Computed values

[HISS] V_O defect in amorphous InGaZnO₄ with a low density of 5.24 g/cm³, 168-atom model no. 6, EF = E_CBM, chemical potential from ½O₂ (remark: a learned potential made the glass; not checked against measurements; corrected for the glass's own relaxation): formation energy of the most stable site plus percolation barrier for migration, charge +2 = 5.52 eV